Crystal & System & Functional & Remark & Reverse activation barrier with respect to the adsorbed final state [eV] \\
\hline
α-cristobalite SiO2(101) with 4.9 single silanols per nm² & etch step (*CH2)2(*O)SiF + HF(g) + H2O(g) → (*CH2)2SiF2 + *OH + H2O(g) (HF breaking the Si-O back bond, with H2O as the proton's relay; CH2 in place of two of the site's O neighbours), 1.63 nm² cell & RPBE//r²SCAN+rVV10 & r2SCAN+rVV10 missed its lab check on barriers; a higher saddle may lie on the way; a lower path may exist; the saddle covers only a later part of the step; the saddle covers only part of the step & 2.08 \\